We ran HSE06 hybrid DFT on Ru substituting for Nb in fergusonite YNbO4 (space group C2/c) (1 in 4) and found that its calculated energy separation between the highest filled and lowest empty states is 1.947 eV, its net spin magnetization integrated over the cell is 1 μB and its largest local magnetic moment (spin contribution) is 0.677 μB. We ran r2SCAN meta-GGA on tetragonal Ir5Rh4Co (space group P4/mmm) and found that its DOS within ~0.4 eV of EF is 1.139 states/eV per atom, its spin polarisation in the vicinity of the Fermi level is -2.31 % and its largest local magnetic moment (spin contribution) is 1.925 μB. We ran PET-OMat-S (machine-learned potential) on trigonal Ag2Cu7 (space group P-31m) and found that its bulk modulus K is 125 GPa. We ran HSE06 hybrid DFT on the (101) surface of V3Cr2Ru (space group P4/mmm) (11.0 Å film) and found that its calculated bandgap is 0.0 eV. When Ti_i⁰ in trigonal TiSn4S10 (space group P-3m1) (45-atom cell, μi = μi(pure element)) is calculated with DFT-LDA (remark: doubtful: it includes the strain energy of another functional's geometry), the energy of formation is -2.0 eV. We ran DFT-LDA on Au_Pt (site 1 of 4) in tetragonal Pt9Zn2Sn (space group P4/mmm) (1 in every 18 substituted) (remark: doubtful: it includes the strain energy of another functional's geometry) and found that its substitution energy E_sub is 0.5 eV. When the (110) surface of CaBi2O4 (space group Fdd2) (8.2 Å film) is calculated with HSE06 hybrid DFT, the CBM depth below vacuum is 1.7 eV. When Sc2Te3 (space group R-3c) is calculated with HSE06 hybrid DFT (remark: doubtful: it includes the strain energy of another functional's geometry), the formation energy from the elements is -1.4 eV/atom. When a neutral vanadium-on-Ta antisite in monoclinic VTaO4 (space group P2/c) (24-atom cell, μi = μi(pure element)) is calculated with r2SCAN meta-GGA, the energy of formation is 2.2 eV. When V3RuCN (space group C2) is calculated with r2SCAN meta-GGA, the volume is 11 Å^3/atom. We ran GGA-PBEsol on trigonal In2Ga4P3Sb3 (space group P3m1) and found that its elastic stiffness constant C33 is 122.0 GPa, its elastic stiffness constant C44 is 27.30 GPa, its Poisson's ratio νH in the Hill approximation is 0.268 and its hardness (Vickers, empirical estimate) is 4.835 GPa. We ran B1WC on Mg3HgSe2Te2 (space group Amm2) and found that its calculated bandgap is 1.7 eV. When Pt_Ir in trigonal Hf3Ir2CuAl3 (space group P31m) (1 in every 6 substituted) is calculated with r2SCAN meta-GGA, the length of lattice vector a is 7.142 Å, the cell parameter along the c axis is 3.401 Å, the average bond length at the dopant site (9 nearest neighbors) is 2.761 Å and the relative change in volume per atom is 0.474 %. We ran r²SCAN+D3(BJ)-ATM on Zn_In⁰ (site 1 of 2) in rhombohedral ZnIn2SnO6 (space group R3) (40-atom simulation cell) and found that its net spin magnetization integrated over the cell is 1 μB and its largest local magnetic moment (spin contribution) is 0.110 μB. We ran GGA-PBEsol on a neutral Sn vacancy (6-fold site) in Co3Sn2 (space group R-3m) (30-atom cell, Co-rich) and found that its energy of formation is 2.4 eV. We ran PBE0@PBE on a (001) thin film of zirconia (thickness: approx. 8 Å) and found that its calculated minimum vertical band gap is 6.548 eV. We ran HSE03 on the (110) surface of TaAl (space group I41/amd) (11.1 Å film) and found that its DOS within ~0.2 eV of EF is 0.534 states/eV per atom. We ran HSE06 hybrid DFT on rhombohedral CdGaSbTe(11-20) (space group R3m) (film 8.8 angstroms in thickness) and found that its mean distance to the closest neighbouring atom is 2.687 Å, its separation of the film's two opposite outermost atomic planes is 7.356 Å and its shortest nearest-neighbor distance is 2.623 Å. When Se_O (site 1 of 4) in monoclinic HfVSi2O7 (space group C2) (1 in every 21 substituted) is calculated with HLE17, the net spin magnetization integrated over the cell is 9 μB and the largest local magnetic moment (spin contribution) is 2.772 μB. When tetragonal Ta2WSi2 (space group P4/mbm) is calculated with GGA-PBEsol, the elastic stiffness constant C33 is 311.0 GPa, the elastic stiffness constant C44 is 162.7 GPa, the Poisson's ratio νH in the Hill approximation is 0.267, the isotropic aggregate VP is 5.577 km/s, the polycrystalline transverse sound velocity is 3.146 km/s and the θD from the mean sound velocity is 422.4 K. When a neutral Y vacancy in YTi2Rh2 (space group I4/mmm) (25-atom cell, from the pure elements) is calculated with mBEEF (remark: doubtful: it includes the strain energy of another functional's geometry), the energy of formation is 3.8 eV. When a neutral Te-on-Ca antisite (site 1 of 2) in Ca2AgTeO6 (space group P1) (30-atom cell, from the pure elements) is calculated with r2SCAN meta-GGA (remark: doubtful: it includes the strain energy of another functional's geometry), the energy of formation is 4.7 eV. When V_C⁰ (site 1 of 3) in triclinic GeSi2C2Sn (space group P1) (24-atom cell, μi = μi(pure element)) is calculated with r2SCAN meta-GGA, the energy of formation is -0.8 eV. When In_Ge (5-fold site) in orthorhombic Y2TaPt4Ge3 (space group C222) (1 in every 9 substituted) is calculated with r2SCAN meta-GGA, the DOS within ~0.4 eV of EF is 0.552 states/eV per atom.